## wurtzite AlN (space group P63mc), -1.2% uniaxial strain along [0001]
HSE06@PBE results
theoretical minimum direct band gap: 5.526 eV
observed: unstrained AlN (2H, P63mc): band gap 6.2 eV (300 K)

## tungsten rhenium sulfide WReS₄, 2D form
r2SCAN results
remark: doubtful: it includes the strain energy of another functional's geometry
formation energy: -0.7 eV atom⁻¹

## Ti-Nb-Mo compound Ti₂NbMo₃ (space group Cmmm), +1.2% isotropic strain within the (001) plane
MACE-MPA-0 (machine-learned potential) results
volume: 16 Å^3/atom

## Nb-Mo-Al compound NbMoAl₁₀ (space group R3̄)
PBE results
density of states N(E) averaged over approximately E_F ± 0.4 eV: 0.222 states/eV per atom